## Ag$_{2}$CrO$_{2}$(10$\bar{1}$0) surface (P$\bar{3}$m1, #164), d$_{slab}$ = 5.0 Å
HSE results
work function: 4.96 eV

## Sr$_{2}$CoPtO$_{6}$, (100) surface slab, thickness ~8 Å, S replacing the outermost O atoms
HSE results
ionization energy: 6.72 eV

## Ag2Cr2SiS6 (C2/m)
WC results
remark: not the ground state
magnetic moment: 0.55 μB per atom

## YAl(110) surface (Pm$\bar{3}$m, #221), d$_{slab}$ = 5.0 Å
r²SCAN results
surface energy: 1.12 J/m²

## alpha-diplatinum silicide, Re$_{\mathrm{Si}}$ defect, 1-in-8 replacement
HSE results
density of states within about 0.4 eV of the Fermi level: 0.242 states/eV per atom
spin polarisation near the Fermi level: 5.45 %
net spin moment of the cell: 2.16 μB
largest spin moment on one atom: 1.634 μB

## FeCo$_{2}$Pt$_{5}$Ni$_{2}$ (P4/mmm, #123)
GGA-PBEsol results
lattice constant a: 2.672 Å
lattice constant c: 18.22 Å
density: 16.17 g/cm³
mean distance to the nearest neighbour: 2.614 Å
shortest distance between two atoms: 2.602 Å

## Fe$_{5}$AgGe$_{2}$ (Pn$\bar{3}$m, #224), well-separated dopants
r²SCAN results
density of states within about 0.4 eV of the Fermi level: 0.652 states/eV per atom
spin polarisation near the Fermi level: -47.51 %
net spin moment of the cell: 26.04 μB
largest spin moment on one atom: 2.860 μB

## FeCo$_{3}$ (P$\bar{3}$m1, #164), Ru$_{\mathrm{Fe}}$ defect, 12.5% Ru-doped
GGA-PBEsol results
density of states within about 0.4 eV of the Fermi level: 1.189 states/eV per atom
spin polarisation near the Fermi level: -16.48 %
net spin moment of the cell: 32.73 μB
largest spin moment on one atom: 1.603 μB

## Si$_{2}$CGe (Cm, #8), Ga$_{\mathrm{Si}}$ defect (site 4 of 6), 5.56% Ga-doped
GGA-PBEsol results
density of states within about 0.4 eV of the Fermi level: 0.152 states/eV per atom

## HfZr$_{3}$Sb$_{2}$P$_{2}$(11$\bar{2}$0) surface (P3m1, #156), d$_{slab}$ = 3.8 Å
r²SCAN results
remark: doubtful
surface energy: 1.18 J/m²

## BaV2O6 (C222), P substituting for O (site 1 of 5), 1 in 18
vdW-DF2 results
substitution energy: 5.70 eV

## PoBiBr (P3m1, #156), nanosheet, thickness 1 layer
MS0 results
remark: doubtful: it includes the strain energy of another functional's geometry
formation energy: -0.37 eV per atom

## Cs$_{4}$AuBr$_{3}$ (Cmmm, #65), neutral Va$_{\mathrm{Br}}$ defect (site 2 of 2), 32-atom supercell, elemental reference states
GGA-PBEsol results
formation energy: 4.00 eV

## ScIr$_{2}$In (P4/mmm, #123), neutral Va$_{\mathrm{In}}$ defect, calculated in a cell of 32 atoms
HISS results
density of states within about 0.4 eV of the Fermi level: 0.284 states/eV per atom

## TiMn$_{2}$Al (P4/mmm, #123), neutral Va$_{\mathrm{Ti}}$ defect, 32-atom supercell, elemental reference states
r²SCAN results
remark: doubtful
formation energy: 2.73 eV

## Y$_{3}$BiO$_{7}$ (Cmcm, #63), S$_{\mathrm{O}}$ defect (site 3 of 4), 1-in-28 replacement
HSE results
calculated widest gap near the Fermi level: 2.518 eV
calculated gap between filled and empty levels: 2.518 eV

## Sn$_{2}$NiF$_{6}$ (P$\bar{3}$, #147), nanosheet, 2-layer
r2SCAN+rVV10 results
electron effective mass: 2.26 electron masses

## Sr3BiO6 (R-3), Ba substituting for Sr (site 2 of 2), 8.33% Ba
r²SCAN results
density of states within about 0.4 eV of the Fermi level: 1.073 states/eV per atom

## Ta$_{3}$MoN$_{4}$(110) surface (P2/m, #10), d$_{slab}$ = 12.5 Å
HISS results
density of states within about 0.2 eV of the Fermi level: 0.280 states/eV per atom

## beta-selenious anhydride, Nb$_{\mathrm{Se}}$ defect (site 1 of 2), 1-in-8 replacement
r²SCAN results
calculated widest gap near the Fermi level: 2.832 eV
calculated gap between filled and empty levels: 0.995 eV

## LiSbF6 (R-3)
HSE results
calculated widest gap near the Fermi level: 7.668 eV
calculated gap between filled and empty levels: 7.668 eV

## CsSr$_{2}$Nb$_{3}$O$_{10}$ (P4/mmm, #123), Ir$_{\mathrm{Nb}}$ defect (6-fold site), 1-in-6 replacement
r2SCAN+D3(BJ)-ATM results
net spin moment of the cell: 2 μB
largest spin moment on one atom: 0.887 μB

## Sc$_{7}$CoBr$_{12}$ (R$\bar{3}$, #148)
HSE12 results
calculated widest gap near the Fermi level: 2.021 eV
calculated gap between filled and empty levels: 1.129 eV

## MoI$_{3}$ (molybdenum(III) iodide) (Pmmn, #59), neutral Mo$_{\mathrm{i}}$ defect, calculated in a cell of 32 atoms
rVV10 results
net spin moment of the cell: 0.000 μB
largest spin moment on one atom: 1.899 μB